* MgFe2O3 (space group Immm): PBEsol average volume per atom 9.5 Å³/atom
* CuIn2BiSe2 (space group I-4m2, tetragonal): SOGGA average volume per atom 27.9 Å³/atom
* TiAs2O6F2 (space group P-3, trigonal): r2SCAN+rVV10 (remark: doubtful: it includes the strain energy of another functional's geometry) ΔEf -2.11 eV per atom
* HfTiTaN3 (space group I4mm, tetragonal): PBEsol softest optical mode frequency at q = 0 (negative if unstable) 111.6 cm^-1